DFT results

According to LDA, BeB2C (R-3m) has an attenuation length at a wavelength of 30.4 nm from time-dependent DFT of 47.2 nm, an attenuation length at a wavelength of 58.4 nm from time-dependent DFT of 9.1 nm, a TDDFT reflectance at 30.4 nm of 0.82 % and a TDDFT reflectance at 58.4 nm of 21.5 %. At the LDA level, hexagonal LaBr3 (P63/m) shows an attenuation length at a wavelength of 30.4 nm from time-dependent DFT of 63.0 nm, an attenuation length at a wavelength of 58.4 nm from time-dependent DFT of 12.1 nm, a TDDFT reflectance at 30.4 nm of 0.60 %, a TDDFT reflectance at 58.4 nm of 4.2 % and a ratio of the absorption depth at 30.4 nm to that at 58.4 nm of 5.2. At the r2SCAN level, RuBe intermetallic (Cmcm, #63) shows an attenuation length at a wavelength of 30.4 nm from time-dependent DFT of 20.8 nm, an attenuation length at a wavelength of 58.4 nm from time-dependent DFT of 6.0 nm, a TDDFT reflectance at 30.4 nm of 0.81 % and a TDDFT reflectance at 58.4 nm of 26.5 %. According to LDA, Rb2AgCeCl6 (Fm-3m) has an attenuation length at a wavelength of 30.4 nm from time-dependent DFT of 56.6 nm, an attenuation length at a wavelength of 58.4 nm from time-dependent DFT of 10.2 nm, a TDDFT reflectance at 30.4 nm of 0.49 %, a TDDFT reflectance at 58.4 nm of 6.2 % and a ratio of the absorption depth at 30.4 nm to that at 58.4 nm of 5.6. According to LDA, the cesium beryllium manganese chloride Cs$_2$BeMnCl$_6$ (Fm$\bar{3}$m, #225) has an attenuation length at a wavelength of 30.4 nm from time-dependent DFT of 115.0 nm, an attenuation length at a wavelength of 58.4 nm from time-dependent DFT of 8.2 nm, a TDDFT reflectance at 30.4 nm of 0.50 %, a TDDFT reflectance at 58.4 nm of 17.2 % and a ratio of the absorption depth at 30.4 nm to that at 58.4 nm of 14.0. At the LDA level, the tungsten ruthenium boride WRu$_2$B$_5$ (P3m1, #156) shows an attenuation length at a wavelength of 30.4 nm from time-dependent DFT of 22.8 nm, an attenuation length at a wavelength of 58.4 nm from time-dependent DFT of 5.6 nm, a TDDFT reflectance at 30.4 nm of 0.99 % and a TDDFT reflectance at 58.4 nm of 39.1 %. According to LDA, AlSiS$_4$ (C2/m, #12) has an attenuation length at a wavelength of 30.4 nm from time-dependent DFT of 327.5 nm, an attenuation length at a wavelength of 58.4 nm from time-dependent DFT of 19.2 nm, a TDDFT reflectance at 30.4 nm of 0.23 %, a TDDFT reflectance at 58.4 nm of 9.6 % and a ratio of the absorption depth at 30.4 nm to that at 58.4 nm of 17.1. At the LDA level, LaIr$_2$B$_2$C (I4/mmm, #139) shows an attenuation length at a wavelength of 30.4 nm from time-dependent DFT of 19.5 nm, an attenuation length at a wavelength of 58.4 nm from time-dependent DFT of 6.4 nm, a TDDFT reflectance at 30.4 nm of 1.81 % and a TDDFT reflectance at 58.4 nm of 14.9 %. According to LDA, Zr2Re4Os3 (Immm) has an attenuation length at a wavelength of 30.4 nm from time-dependent DFT of 18.5 nm, an attenuation length at a wavelength of 58.4 nm from time-dependent DFT of 5.3 nm, a TDDFT reflectance at 30.4 nm of 0.89 % and a TDDFT reflectance at 58.4 nm of 37.1 %. At the LDA level, the hafnium manganese boride HfMnB$_4$ (P6/mmm, #191) shows an attenuation length at a wavelength of 30.4 nm from time-dependent DFT of 13.4 nm, an attenuation length at a wavelength of 58.4 nm from time-dependent DFT of 7.9 nm, a TDDFT reflectance at 30.4 nm of 1.49 % and a TDDFT reflectance at 58.4 nm of 29.4 %. According to LDA, the cobalt iridium beryllium boride CoIrBeB$_2$ (P4/nmm, #129) has an attenuation length at a wavelength of 30.4 nm from time-dependent DFT of 20.8 nm, an attenuation length at a wavelength of 58.4 nm from time-dependent DFT of 5.8 nm, a TDDFT reflectance at 30.4 nm of 1.65 % and a TDDFT reflectance at 58.4 nm of 33.0 %. At the r2SCAN level, Mg$_2$Be$_2$P$_2$S (R$\bar{3}$m, #166) shows an attenuation length at a wavelength of 30.4 nm from time-dependent DFT of 372.7 nm, an attenuation length at a wavelength of 58.4 nm from time-dependent DFT of 37.5 nm, a TDDFT reflectance at 30.4 nm of 0.16 %, a TDDFT reflectance at 58.4 nm of 8.1 % and a ratio of the absorption depth at 30.4 nm to that at 58.4 nm of 9.9. At the LDA level, the iridium beryllium boride IrBe$_2$B$_2$ (P4/nmm, #129) shows an attenuation length at a wavelength of 30.4 nm from time-dependent DFT of 24.1 nm, an attenuation length at a wavelength of 58.4 nm from time-dependent DFT of 7.8 nm, a TDDFT reflectance at 30.4 nm of 1.16 % and a TDDFT reflectance at 58.4 nm of 29.0 %. According to LDA, AlB2-type ScB$_2$ (P6/mmm, #191) has an attenuation length at a wavelength of 30.4 nm from time-dependent DFT of 7.3 nm, an attenuation length at a wavelength of 58.4 nm from time-dependent DFT of 14.3 nm, a TDDFT reflectance at 30.4 nm of 4.9 % and a TDDFT reflectance at 58.4 nm of 14.2 %. According to LDA, the strontium plutonium chloride SrPuCl$_4$ (C2/c, #15) has an attenuation length at a wavelength of 30.4 nm from time-dependent DFT of 39.3 nm, an attenuation length at a wavelength of 58.4 nm from time-dependent DFT of 11.0 nm, a TDDFT reflectance at 30.4 nm of 0.73 %, a TDDFT reflectance at 58.4 nm of 5.1 % and a ratio of the absorption depth at 30.4 nm to that at 58.4 nm of 3.6. According to LDA, the cesium sodium vanadium chloride Cs$_2$NaVCl$_6$ (Fm$\bar{3}$m, #225) has an attenuation length at a wavelength of 30.4 nm from time-dependent DFT of 97.7 nm, an attenuation length at a wavelength of 58.4 nm from time-dependent DFT of 10.1 nm, a TDDFT reflectance at 30.4 nm of 0.29 %, a TDDFT reflectance at 58.4 nm of 12.9 % and a ratio of the absorption depth at 30.4 nm to that at 58.4 nm of 9.6. According to LDA, BP5 (Amm2) has an attenuation length at a wavelength of 30.4 nm from time-dependent DFT of 193.2 nm, an attenuation length at a wavelength of 58.4 nm from time-dependent DFT of 23.4 nm, a TDDFT reflectance at 30.4 nm of 0.31 %, a TDDFT reflectance at 58.4 nm of 14.5 % and a ratio of the absorption depth at 30.4 nm to that at 58.4 nm of 8.3. According to LDA, the cesium potassium yttrium chloride Cs$_2$KYCl$_6$ (Fm$\bar{3}$m, #225) has an attenuation length at a wavelength of 30.4 nm from time-dependent DFT of 93.1 nm, an attenuation length at a wavelength of 58.4 nm from time-dependent DFT of 14.5 nm, a TDDFT reflectance at 30.4 nm of 0.44 %, a TDDFT reflectance at 58.4 nm of 4.3 % and a ratio of the absorption depth at 30.4 nm to that at 58.4 nm of 6.4. At the LDA level, BeHCl (I$\bar{4}$m2, #119) shows an attenuation length at a wavelength of 30.4 nm from time-dependent DFT of 287.6 nm, an attenuation length at a wavelength of 58.4 nm from time-dependent DFT of 13.8 nm, a TDDFT reflectance at 30.4 nm of 0.26 %, a TDDFT reflectance at 58.4 nm of 7.2 % and a ratio of the absorption depth at 30.4 nm to that at 58.4 nm of 20.9. At the LDA level, the manganese iridium sulfide MnIrS$_4$ (P2$_1$/c, #14) shows an attenuation length at a wavelength of 30.4 nm from time-dependent DFT of 34.9 nm, an attenuation length at a wavelength of 58.4 nm from time-dependent DFT of 6.7 nm, a TDDFT reflectance at 30.4 nm of 0.80 %, a TDDFT reflectance at 58.4 nm of 32.5 % and a ratio of the absorption depth at 30.4 nm to that at 58.4 nm of 5.2. At the LDA level, the iridium platinum boride Ir$_3$Pt$_2$B (R3m, #160) shows an attenuation length at a wavelength of 30.4 nm from time-dependent DFT of 11.4 nm, an attenuation length at a wavelength of 58.4 nm from time-dependent DFT of 3.8 nm, a TDDFT reflectance at 30.4 nm of 2.84 % and a TDDFT reflectance at 58.4 nm of 31.6 %. According to r2SCAN, WRe2Al (Fm-3m) has an attenuation length at a wavelength of 30.4 nm from time-dependent DFT of 40.6 nm, an attenuation length at a wavelength of 58.4 nm from time-dependent DFT of 6.8 nm, a TDDFT reflectance at 30.4 nm of 0.11 % and a TDDFT reflectance at 58.4 nm of 29.7 %. At the LDA level, CrPS$_4$ (C2/m, #12) shows an attenuation length at a wavelength of 30.4 nm from time-dependent DFT of 170.8 nm, an attenuation length at a wavelength of 58.4 nm from time-dependent DFT of 12.7 nm, a TDDFT reflectance at 30.4 nm of 0.24 %, a TDDFT reflectance at 58.4 nm of 16.5 % and a ratio of the absorption depth at 30.4 nm to that at 58.4 nm of 13.4. According to r2SCAN, CuAl$_2$O$_4$ spinel has an attenuation length at a wavelength of 30.4 nm from time-dependent DFT of 17.7 nm, an attenuation length at a wavelength of 58.4 nm from time-dependent DFT of 5.7 nm, a TDDFT reflectance at 30.4 nm of 1.42 % and a TDDFT reflectance at 58.4 nm of 19.6 %.